Calculated properties

With PBEsol ΔSCF on r2SCAN+rVV10 geometries, we obtain for a surface N atom (bonded to 2 H and Si, and to Hf of the adsorbate; donating an H bond to N; level with the adsorbate-free surface's top heavy atom; one of 3 alike) beside the adsorbed product of the step N-H* + HfI4 → N-HfI3* + HI on β-Si3N4(0001) termination carrying 6.0 NH2 + 6.0 NH per nm² (coverage 0.67 per nm²) (remark: its lab check passed, but had no case like this; the product may have lower forms) a N 1s core-electron binding energy (CEBE) from the adsorbate-free substrate's vacuum level on a scale anchored to one measured line of 402.17 eV and a N 1s core-level shift with respect to the substrate line of 1.62 eV.